LAK on r²SCAN geometries run on β-Ga2O3 (C2/m) with Ge on 4.17% of the Ga sites (1.6×10²¹ cm⁻³), periodic array of neutral dopants, site beside 4 O, at the undoped r2SCAN lattice, site symmetry m, no spin-orbit coupling (remark: not checked against measurements; another form is close in energy, and other methods may prefer it) finished: VBM shift upon doping, with host-core alignment = -0.053 eV, unfolded spectral weight of the valence band maximum = 96 %, Ge character of the VBM = 0.1 %, dopant-induced CB edge shift (host-core reference) = -0.165 eV, spectral weight retained by the conduction band edge = 98 %, Ge contribution to the conduction band minimum = 4.2 %
TASK on r²SCAN geometries run on R3m-phase InGaZnO₄ doped on the In site at Ta/(Ta + In) = 25 at.% (3.1×10²¹ Ta atoms/cm³), crystalline, separate Ga and Zn layers, periodic dopants (q = 0), undoped r2SCAN cell, w/o SOC (remark: not checked against measurements; dopant states pin the Fermi level, so the carrier count is an estimate) finished: VBM shift upon doping, with host-core alignment = 0.031 eV, unfolded spectral weight of the valence band maximum = 97 %, Ta character of the VBM = 0.1 %, VBM exchange splitting ΔEex (minority − majority) = 0.002 eV, dopant-induced CB edge shift (host-core reference) = -0.035 eV, spectral weight retained by the conduction band edge = 83 %